DFT results

* diamond cubic Si (Fd-3m, cubic), B interstitial, charge 0, spin 1/2, about Cs symmetry, nucleus: Si with 4 Si at 2.32 to 2.38 Å, 4.58 Å from the atom with the most spin: DD-PBE0 on HSE06 geometries (remark: this charge is never the stable one) spin density integrated over the atom's Voronoi cell 0.035 electrons
* 4H-SiC (P63mc, hexagonal), substitutional Mg on the Si site complexed with the H interstitial, 4H polytype, charge +1, spin 1, on the quasi-cubic site of Si, about Cs symmetry, nucleus: Si with 4 C at 1.87 to 1.89 Å, 1.87 Å from the atom with the most spin, mean of 2 alike: PBEsol on HSE06 geometries spin density integrated over the atom's Voronoi cell 0.011 electrons